r2SCAN shifted to the HSE06 gap with spin–orbit coupling gives CsNaPdBi2 (space group Cmcm) a refractive index n_a at 589 nm of 3.14, a refractive index along the b axis at 589 nm of 2.38 and an index of refraction along c at a wavelength of 589 nm of 2.82.
DFT (r2SCAN) predicts that double perovskite La2O6PtZn has a band gap pressure coefficient of 22.6 meV/GPa, a calculated change in band gap per unit volumetric strain of -3.69 eV, a calculated volume deformation potential of the minimum direct band gap of -3.79 eV and an inverse volume compressibility of 164 GPa.
DFT (r2SCAN) predicts that CuPd3Zr2 (space group P4mm, No. 99) has a ħω_p of 4.00 eV, a v_F,rms of 5.83 ×10⁵ m/s, a ρ_0 × λ of 18.5 ×10⁻¹⁶ Ω m², a minimum plasma energy ħω_p of 3.32 eV, a largest principal value of ω_p of 4.30 eV and an electrical resistivity times electron mean free path (ρ·λ) for transport along the best axis of 15.8 ×10⁻¹⁶ Ω m².
DFT (r2SCAN) predicts that As12Ru4Sr (space group Im-3, No. 204) has a σ_abs/V for a small spherical nanoparticle in water at λ = 400–700 nm of 4.8 μm²/μm³ and a σ_abs/V for a small spherical nanoparticle in water at λ = 700–1350 nm of 4.1 μm²/μm³.
DFT (r2SCAN) predicts that CoGeZr4 (space group P4/mcc, No. 124) has a mean Bader charge on zirconium atoms of 0.84 e, a mean Bader charge on cobalt atoms of -1.82 e and a mean Bader charge on germanium atoms of -1.56 e.
DFT (r2SCAN) predicts that LaNiAl (space group P21/c) has a modulus of the nickel nuclear quadrupole coupling e²Qq/h of 42.7 MHz, a max. NQR freq. (Ni) of 21.4 MHz, a V_zz at the Al nucleus of -2.94 ×10²¹ V/m², an EFG asymmetry parameter η at the Al site of 0.52, a modulus of the aluminum nuclear quadrupole coupling e²Qq/h of 10.4 MHz and a max. NQR freq. (Al) of 2.99 MHz.
DFT (r2SCAN) gives nickel digermanide (NiGe2) (space group C2/m, No. 12) a perceptual lightness L* of 81, a CIELAB red-green coordinate a* of 2, a color parameter b* of 3 and a CIELAB chroma C* of 4.
DFT (r2SCAN) predicts that CuRu2Sc4Zn (space group R-3m, No. 166) has a dip position in the reflection spectrum of 400 nm and a reflectivity at the bottom of the spectral dip of 40 %.
DFT (r2SCAN) predicts that Bi2ZnF11 (space group Ibam) has a D(E_F) with spin-orbit interaction of 0.13 per eV per atom.
r2SCAN+rVV10 predicts that Cl4Cs2I2Os (space group I4/mmm, No. 139) has a distance to the convex hull of 28 meV per atom, a cohesive energy of 3.33 eV atom⁻¹, a volumetric mass density of 4.79 g/cc and a formation energy with SOC of -1.298 eV atom⁻¹.
DFT (r2SCAN) predicts that As2InO8Y (space group I-4m2, No. 119) has a band gap pressure coefficient of 49.7 meV/GPa, a calculated change in band gap per unit volumetric strain of -6.77 eV, a calculated volume deformation potential of the minimum direct band gap of -6.54 eV and an inverse volume compressibility of 136 GPa.
DFT (r2SCAN) gives Sr2LaTaN4 (space group Pmn21) a bulk modulus of 85 GPa.
r2SCAN+U predicts that Li4Co5SnO12 (space group C2/m) has a V_zz at the Li nucleus of 0.057 ×10²¹ V/m², an EFG asymmetry parameter η at the Li site of 0.28, a modulus of the lithium nuclear quadrupole coupling e²Qq/h of 0.055 MHz, a max. NQR freq. (Li) of 0.028 MHz, a V_zz at the Sn nucleus of 5.93 ×10²¹ V/m² and an EFG asymmetry parameter η at the Sn site of 0.03.
DFT (r2SCAN) predicts that Y2NiGa3 (space group Pmm2) has a mean Bader charge on yttrium atoms of 1.65 e, a mean Bader charge on nickel atoms of -0.95 e and a mean Bader charge on gallium atoms of -0.78 e.
DFT (r2SCAN) gives AgLaSi3Sr (space group Fmmm, No. 69) an ε_2^inter(0.5 eV) of 18, an ε_2^inter(0.75 eV) of 18, an ε_2^inter(1 eV) of 16, an ε_2^inter(1.25 eV) of 15, an ε_2^inter(1.5 eV) of 13 and an ε_2^inter(2 eV) of 16.
r2SCAN+U+rVV10 gives Co3(PO4)2·8H2O (space group C2/m) a shear modulus of elasticity of 30.2 GPa, an E-modulus of 76.3 GPa, a negative ratio of transverse to axial strain of 0.26, a volumetric mass density of 2.91 g/cc, an inverse volume compressibility of 49.2 GPa and an A_U of 0.79. When Co3(PO4)2·8H2O (C2/m) is measured, the density is 2.77 g/cm³ (powder, 298 K).